Y,F-codoped polar orthorhombic Hf₀.₅Zr₀.₅O₂ (Pca2₁) with Y on 6.25% of cation sites and F on 3.12% of anion sites, σ = 0, single SQS configuration, Hf₁₅Zr₁₅Y₂O₆₂F₂ by r2SCAN+rVV10 => effective coordination number of O 3.4, mean bond length of O 2.142 Å, effective coordination number of F 3.0, mean bond length of F 2.212 Å
polar orthorhombic Hf₀.₅Zr₀.₅O₂ with Ce substituting for 6.25% of the cations, (001) epitaxial film, +1% biaxial strain, alloy modeled by one Hf₁₅Zr₁₅Ce₂O₆₄ SQS by r2SCAN+rVV10 => effective coordination number of O 3.4, mean bond length of O 2.152 Å
gadolinium- and fluorine-doped tetragonal Hf₀.₅Zr₀.₅O₂ (space group P42/nmc) with Gd on 3.12% of the cation sites and F on 1.56% of the anion sites, σ = 0, single SQS configuration, Zr₁₆Hf₁₅GdO₆₃F by r2SCAN+rVV10 => effective coordination number of O 3.3, mean bond length of O 2.149 Å, effective coordination number of F 3.3, mean bond length of F 2.267 Å
charge-compensated Ga-doped tetragonal Hf₀.₅Zr₀.₅O₂ (P42/nmc) with Ga on 12.5% of cation sites and vacancies on 3.12% of O sites, polar-phase (001) in-plane lattice, ε_∥ = -2%, this phase in its lowest-energy epitaxial orientation, single quasirandom Hf₁₄Zr₁₄Ga₄O₆₂ supercell by r2SCAN+rVV10 (remark: the tetragonal cell is distorted, and is tetragonal only on average) => effective coordination number of O 3.2, mean bond length of O 2.097 Å
antipolar orthorhombic (Pbca) ZrO2 with Al on 6.25% of the cation sites, Gd on 6.25% of the cation sites and compensating vacancies on 3.12% of the O sites, stress-free, one quasi-random Zr28Al2Gd2O62 cell by r2SCAN+rVV10 => effective coordination number of O 3.3, mean bond length of O 2.127 Å
polar orthorhombic (Pca21) Hf₀.₅Zr₀.₅O₂ with La on 6.25% of the cation sites and compensating vacancies on 1.56% of the O sites, polar-phase (001) in-plane lattice, ε_∥ = +1%, this phase in its lowest-energy epitaxial orientation, single quasirandom Hf₁₅Zr₁₅La₂O₆₃ supercell by r2SCAN+rVV10 => effective coordination number of O 3.3, mean bond length of O 2.144 Å
wurtzite Zn0.67Mg0.33O with Zr on 4.17% of the cation sites and compensating vacancies on 4.17% of the cation sites, stress-free, one quasi-random Zn28Mg16Zr2O48 cell by r2SCAN+rVV10 => effective coordination number of O 3.8, mean bond length of O 1.974 Å
Gd–Si co-doped polar o-phase ZrO₂ (Pca2_1) with Gd on 12.5% and Si on 6.25% of cation sites, compensated by vacancies on 3.12% of O sites, σ = 0, single SQS configuration, Zr₂₆Gd₄Si₂O₆₂ by r2SCAN+rVV10 (remark: the polar phase is strongly distorted) => effective coordination number of O 3.0, mean bond length of O 2.086 Å
HfO₂ + 3.12 at.% Sc + 3.12 at.% Nb (cation basis), orthorhombic Pbca, antipolar, σ = 0, single SQS configuration, Hf₃₀ScNbO₆₄ by r2SCAN+rVV10 => effective coordination number of O 3.4, mean bond length of O 2.128 Å
P42/nmc HfO₂ containing 12.5 cation% Al, 6.25 cation% Si and compensating vacancies on 3.12% of O sites, σ = 0, single SQS configuration, Hf₂₆Al₄Si₂O₆₂ by r2SCAN+rVV10 (remark: the tetragonal cell is distorted, and is tetragonal only on average) => effective coordination number of O 2.7, mean bond length of O 2.010 Å
monoclinic (P21/c) HfO2 with Gd on 12.5% of the cation sites, Ce on 6.25% of the cation sites and compensating vacancies on 3.12% of the O sites, stress-free, one quasi-random Hf26Gd4Ce2O62 cell by r2SCAN+rVV10 => effective coordination number of O 3.3, mean bond length of O 2.144 Å
polar orthorhombic (Pca21) Hf0.5Zr0.5O2 with In on 18.8% of the cation sites and compensating vacancies on 4.69% of the O sites, stress-free, one quasi-random Hf13Zr13In6O61 cell by r2SCAN+rVV10 (remark: the polar phase is strongly distorted; a more distorted form of the stress-free polar phase is lower) => effective coordination number of O 3.4, mean bond length of O 2.143 Å